- (001) Si/SiO2 interface (model B) with boron diffusing along Si³⁺-Si³⁺-O (entry #68, Si-Si = 2.26 Å, Si-O-Si = 167°): HSE06 (VASP, on a learned potential's structure, smearing ev: 0.1) energy change in the hop -2.45 eV, migration barrier 0 eV
- O–Si⁴⁺–O hop of Na in a-SiO2 (model D, site 18, θ(Si–O–Si) = 116°, 148°): PET-MAD (a learned potential) energy change in the hop 1.65 eV, migration barrier 3.81 eV
- H migration along Si⁰–Ge–CH2 (Ge on the Si²⁺ site, CH2 on the O site) at the Si(110)/SiO2 interface under +5.5% strain (model H, entry 20, Si–Si = 2.40 Å, ∠Si–O–Si = 129°): PET-MAD (a learned potential) energy change in the hop 0.310 eV, migration barrier 1.62 eV
- O diffusion via the O-Si⁴⁺-O path in +3.0% strained a-SiO2 (model G, around site 60, ∠Si-O-Si = 130° and 148°): r2SCAN (VASP, relaxed) energy change in the hop -1.35 eV, migration barrier 1.40 eV
- Al hopping along Si⁰-Si²⁺-O at a rough Si(001)/SiO2 interface (entry 8: Si-Si 2.30 Å, Si-O-Si 132°) at +2.0% strain with charge +2: PET-MAD (a learned potential) energy change in the hop -0.940 eV, migration barrier 0.583 eV
- carbon diffusing by the O-Si⁴⁺-O route where SiO2 meets the Si(110) substrate (interface model A, around site 8, Si-O-Si bridging angles 129° and 153°): PET-MAD (a learned potential) energy change in the hop -0.172 eV, migration barrier 1.82 eV
- B hopping along O-Si⁴⁺-NH(for O) at a thick rough Si(001)/SiO2 interface, model C (around 24: Si-O-Si 136° and 125°) at -2.0% strain with charge +1: HSE06 energy change in the hop -0.541 eV, migration barrier 1.47 eV
- Sb hopping along O-Si⁴⁺-O in amorphous SiO2, model C (around 60: Si-O-Si 131° and 129°): HSE06 (CP2K, on relaxed structures) energy change in the hop 0.521 eV, migration barrier 1.90 eV
- Si migration along O-Si⁴⁺-O at the Si(001)/SiO2 interface under +0.7% strain (model A, around site 29, Si-O-Si angles 148° and 165°): PET-MAD (a learned potential) energy change in the hop 1.37 eV, migration barrier 1.67 eV
- S migration along the Si⁰-Si¹⁺-O path at the Si(110)/SiO2 interface (model D, entry 50: Si-Si bond length 2.33 Å, Si-O-Si bond angle 149°): PET-MAD (a learned potential) energy change in the hop -0.0728 eV, migration barrier 0.738 eV
- B hopping along Ge(for Si⁰)-Ge(for Si¹⁺)-O at a Si(110)/SiO2 interface, model A (entry 77: Si-Si 2.39 Å, Si-O-Si 164°): HSE06 energy change in the hop -1.75 eV, migration barrier 0.878 eV